Calculated properties

Crystal	Symmetry	Theory	Atomic volume [Å^3/atom]
tetragonal HfPt₇	I4/mmm	r2SCAN	15.7
monoclinic HoB₁₂H₁₂	C2/c	r2SCAN	10.2
ZrNiRhPt	Pmmm	r2SCAN	14.8
orthorhombic CaSnS₃	Pnma	r2SCAN	21.7
monoclinic Sc₆SbSe₃	P2₁/m	r2SCAN	22.4
monoclinic TlHgVO₅	C2/c	r2SCAN	14.8
orthorhombic U₂ZrS₅	Pnma	r2SCAN	21.2
tetragonal Ba₅Au₂Ga	I4/mcm	r2SCAN	38.8